Computed values

* CuZn [Pm-3m], on the lattice of AuZn: PBE average DOS within approximately ±0.2 eV of the Fermi level 0.288 states/eV per atom, average Fermi velocity 13.10 10⁵ m/s
* MoNiCu [#156]: PBE average DOS within approximately ±0.2 eV of the Fermi level 1.133 states/eV per atom, average Fermi velocity 3.728 10⁵ m/s